First-principles data

1. ZrAg₂In(110) slab [#225], 9.5 Å thick film: PBEsol work function 4.55 eV
2. germanium ditelluride(110) slab [#122], 12.4 Å thick film: HSE12 ionization energy 5.47 eV
3. Y₂C₃N₆ [#12]: PET-OMat-S (machine-learned potential) shear modulus (Hill average) 44.95 GPa, Young's modulus (Hill average) 117.0 GPa, Poisson's ratio (Hill average) 0.301
4. CaMg₂Rh [#62], substitutional In impurity at the Mg site, site fraction 1/16: r2SCAN density of states within about 0.4 eV of the Fermi level 0.473 states/eV per atom
5. CuZrP2 [P4/nmm]: PBEsol density of states within about 0.4 eV of the Fermi level 0.290 states/eV per atom
6. skutterudite BaRu₄Sb₁₂, substitutional Mn impurity at the Ru site, site fraction 1/8: PBEsol substitution energy 0.51 eV
7. TiV₂Mn [#71]: HSE06 theoretical band gap 0.00 eV
8. PtPd₃Cu₃(10-11) slab [#148], 11.0 Å thick film: HSE06 (remark: doubtful: it includes the strain energy of another functional's geometry) surface energy 1.68 J/m2
9. ordered Rb₀.₅K₁.₅NaAs(11-20) slab [#156], 8.0 Å thick film: HISS theoretical band gap 0.39 eV
10. InSbSe [Cm], sheet, 2 layers: r2SCAN+rVV10 (remark: doubtful) ionization energy 4.97 eV
11. Ca₂Ni₄ZnP₃ [#115], neutral Ca vacancy, relative to the pure elements, supercell of 30 atoms: r2SCAN formation energy 3.37 eV
12. 3R graphite (carbon), substitutional P, site fraction 1/64: HSE06 theoretical gap between filled and empty levels 0.000 eV, net spin moment of the cell 1 μB, largest spin moment on one atom 0.122 μB
13. SnMoTe₄ [#187], neutral native Sn interstitial, relative to the pure elements, supercell of 24 atoms: HSE06 (remark: doubtful: it includes the strain energy of another functional's geometry) formation energy 0.03 eV
14. PdAuIn₂ [#123]: BEEF-vdW (remark: doubtful: it includes the strain energy of another functional's geometry) formation energy -0.24 eV/atom
15. KAsH [#1]: r2SCAN50 theoretical band gap 4.38 eV
16. GeSi₅ [#38], substitutional Ga impurity at the Ge site, site fraction 1/12: r2SCAN+rVV10+SOC (remark: doubtful: it includes the strain energy of another functional's geometry) substitution energy 0.34 eV
17. ordered Mg₀.₅Hg₀.₂₅Zn₀.₂₅Se₀.₅S₀.₅ [#5]: PBEsol volume 24.0 Å³/atom
18. Ba₂SrS₃(10-10) slab [#164], 11.4 Å thick film: HSEsol electron affinity 2.13 eV
19. IrNi₄, slab model of the (100) surface, t_film ≈ 8 Å, surface ∥ parent {310}_cubic: BEEF-vdW density of states within about 0.2 eV of the Fermi level 1.508 states/eV per atom, spin polarisation near the Fermi level -36.37 %, largest spin moment on one atom 0.766 μB
20. CsZnI3 [C2/m], (001) surface, 12.3 Å film: PET-OMAD-S (machine-learned potential) surface energy 0.03 J/m2
21. Ti₂CSi MAX phase: AM05 density of states within about 0.4 eV of the Fermi level 0.370 states/eV per atom
22. CoPt₂(001) slab [#141], 17.2 Å thick film: r2SCAN+rVV10 work function 5.26 eV
23. Au₂CuZn₄ [#166]: r2SCAN+SOC volume 15.7 Å³/atom
24. PdAuAl₄(101) slab [#123], 13.7 Å thick film: LDA density of states within about 0.2 eV of the Fermi level 0.429 states/eV per atom
25. TiSnTaS₆ [#8], neutral native Sn interstitial, relative to the pure elements, supercell of 27 atoms: r2SCAN+D3(BJ) formation energy 1.01 eV
26. Ca₃InNSb₂ [#71], substitutional Ge impurity at the Sb site, site fraction 1/10: r2SCAN lattice constant a 4.596 Å, lattice constant b 4.727 Å, lattice constant c 15.89 Å, mean distance from the doped site to its 9 nearest neighbours 3.180 Å, change in volume per atom -0.649 %
27. Ir₅Rh₄(001) slab [#139], 7.6 Å thick film: HSEsol density of states within about 0.2 eV of the Fermi level 1.251 states/eV per atom
28. SnSi5C3Ge3 [Pmm2], B substituting for C (site 1 of 3), 1 in 12: r2SCAN substitution energy -0.85 eV
29. gallium niobate(010) slab [#30], 7.0 Å thick film: optPBE-vdW electron affinity 5.75 eV
30. CuPN₂ [#122], substitutional Rh impurity at the P site, 10% Rh substitution: r2SCAN+SOC theoretical widest gap near the Fermi level 1.315 eV, theoretical gap between filled and empty levels 0.313 eV
31. ordered RbMg₀.₅Cd₀.₅F₃ [#123], substitutional Zn impurity at the Cd site, site fraction 1/4: HSE06 theoretical widest gap near the Fermi level 6.817 eV, theoretical gap between filled and empty levels 6.817 eV
32. ferric arsenate [#5], substitutional Mn impurity at the Fe site, site fraction 1/4: PBEsol+DMFT largest lasting moment of a d shell in the paramagnet 4.681 μB, largest instantaneous moment of a d shell 4.712 μB